Computed values

We ran DFT (r2SCAN) on the (10-10) surface of InCd6Sb4I3 in R3, No. 146 and found that its γ_surf is 0.27 J m-2.
We ran DFT (r2SCAN) on the (310) surface of Ti5Ca4N9 in C2/m, No. 12 and found that its γ_surf is 0.99 J m-2.
We ran DFT (r2SCAN) on the (01-12) surface of Pd3B2 in R-3c and found that its γ_surf is 1.33 J m-2.
We ran r2SCAN+rVV10 on the (210) surface of CdTeSe in P2_13, No. 198 and found that its γ_surf is 0.42 J m-2.
When the (20-21) surface of Y4AsSe3 in P63/mmc is calculated with DFT (PBEsol), the γ_surf is 0.92 J m-2.
When the (111) surface of GaCuNi8Co6 in I4/mmm, No. 139 is calculated with DFT (r2SCAN), the γ_surf is 2.05 J m-2.
When the (011) surface of AgBa2F8 in Immm, No. 71 is calculated with DFT (r2SCAN) (remark: perhaps lowered by a distortion), the γ_surf is 0.32 J m-2.
We ran DFT (r2SCAN) on the (01-14) surface of ordered MgHf0.5Zr1.5N3 in P3m1, No. 156 and found that its γ_surf is 1.81 J m-2.
We ran DFT (r2SCAN) on the (010) surface of NaScTi7O16 in Pmm2 (remark: perhaps lowered by a distortion) and found that its γ_surf is 0.33 J m-2.
We ran DFT (r2SCAN) on the (132) surface of Zn2HgS3 in Fdd2, No. 43 and found that its γ_surf is 0.43 J m-2.
We ran DFT (r2SCAN) on the (111) surface of C15 HfCo2 in Fd-3m and found that its γ_surf is 2.70 J m-2.
When the (101) surface of AlReSi in I4mm, No. 107 is calculated with DFT (r2SCAN) (remark: may be polar), the γ_surf is 2.74 J m-2.
When the (111) surface of Pt2Er Laves phase is calculated with DFT (r2SCAN), the γ_surf is 1.67 J m-2.
We ran r2SCAN+rVV10 on the (131) surface of CuGd2CsS4 in Cmcm, No. 63 and found that its γ_surf is 0.68 J m-2.
We ran r2SCAN+D4 on the (10-1) surface of ZrTe2S in P2_1/m, No. 11 and found that its γ_surf is 0.16 J m-2.
When the (0001) surface of Li2ThAs2 in P-3m1 is calculated with r2SCAN+rVV10, the γ_surf is 0.46 J m-2.
We ran DFT (r2SCAN) on the (102) surface of V2Nb3Al10Li5N20 in P2_1, No. 4 (remark: may be polar) and found that its γ_surf is 1.90 J m-2.
When the (101) surface of HgPdAs in I4/mmm, No. 139 is calculated with DFT (PBEsol), the γ_surf is 0.75 J m-2.
When the (001) surface of GaMgLi2 in P4/nmm, No. 129 is calculated with DFT (r2SCAN), the γ_surf is 0.80 J m-2.
When the (112) surface of LuZrCdTl5 in P4/mmm is calculated with DFT (r2SCAN), the γ_surf is 0.60 J m-2.
When the (211) surface of Ac2InGe2 in P4/mbm is calculated with DFT (PBEsol), the γ_surf is 0.86 J m-2.
We ran DFT (r2SCAN) on the (221) surface of Pt4Sc4Sb3Te in P-43m, No. 215 and found that its γ_surf is 1.09 J m-2.
We ran DFT (r2SCAN) on the (103) surface of Al2Pd2Ba in P4/nmm, No. 129 and found that its γ_surf is 0.83 J m-2.
When the (510) surface of La4Sr3C14 in Immm, No. 71 is calculated with DFT (r2SCAN), the γ_surf is 0.66 J m-2.
When the (001) surface of Cs2Au3 in Immm is calculated with r2SCAN+rVV10, the γ_surf is 0.28 J m-2.
When the (100) surface of HgZnGeS4 in I-4 is calculated with DFT (r2SCAN), the γ_surf is 0.53 J m-2.
When the (110) surface of δ-InNi in Pm-3m, No. 221 (spin-unpolarized) is calculated with DFT (r2SCAN), the γ_surf is 1.02 J m-2.
When the (100) surface of V2SiO4 in Fd-3m, No. 227 is calculated with r2SCAN+U, the γ_surf is 1.77 J m-2.
We ran r2SCAN+rVV10 on the (101) surface of Cd3Se2S in Cc and found that its γ_surf is 0.51 J m-2.
We ran r2SCAN+rVV10 on the (001) surface of ScAsTe3 in Pnma and found that its γ_surf is 0.16 J m-2.
We ran DFT (r2SCAN) on the (211) surface of C2ON2 in Pbcn and found that its γ_surf is 0.48 J m-2.
We ran DFT (r2SCAN) on the (100) surface of orthorhombic antiperovskite Ca3SiO in Pnma, No. 62 and found that its γ_surf is 0.84 J m-2.